Calculated properties

CdFe3S4 (P-43m)
functional: r²SCAN
volume: 21 Å³ per atom

Fe4Pt9Au3 (P4/mmm)
functional: r²SCAN
volume: 15 Å³ per atom